Simulation summary

When a bilayer of GaSe-type Ga2SSe (S-Ga-Ga-Se from the bottom) on HfS2 sliding from AbC AccA to AbC BaaB stacking (sites lettered from the bottom, anions in capitals, strained to a common lattice) is calculated with LDA (remark: not checked against measurements), the ideal interlayer shear strength for sliding from AbC AccA stacking is 393 MPa.

When bilayer HfS₂ in antiparallel alignment as it slides from the AbC AcB to the AbC BaC configuration (at -2% biaxial strain, sites lettered from the bottom, anions in capitals) is calculated with optB86b-vdW (remark: not checked against measurements), the max. interlayer shear stress is 251 MPa.